Simulation summary

Boltzmann equation in r2SCAN gives K6Mg3As4S14 [I213] (temperature: 300) a mean lattice thermal conductivity in r2SCAN at 300 K of 0.47 W/(m K), a lattice thermal conductivity in its worst direction at 300 K by the Boltzmann equation in r2SCAN of 0.47 W/(m K), a ratio of the best direction's lattice thermal conductivity to the worst's at 300 K by the Boltzmann equation in r2SCAN of 1.00, a mean width of the phonons, as a share of their frequency, at 300 K by the Boltzmann equation in r2SCAN of 4.83 % and a share of the lattice thermal conductivity that is tunnelling between modes at 300 K by the Boltzmann equation in r2SCAN of 53.54 %.
AMSET without the carriers' screening of phonons (r2SCAN's bands fitted to HSE06's, with spin-orbit coupling) predicts that MgCd3Se4 [P-43m] has a mobility of holes at 600 K by AMSET of 9 cm²/(V s), a peak power factor with holes at 600 K by AMSET of 8.7 μW/(cm K²), a Seebeck coefficient with 10¹⁹ holes per cm³ at 600 K by AMSET of 437 μV/K, a peak figure of merit with holes at 600 K for an assumed lattice of 0.38, a mobility of holes at 600 K by AMSET along the second-best axis of 9 cm²/(V s) and a rate at which polar phonons scatter holes in the pure crystal at 600 K of 208.7 per ps.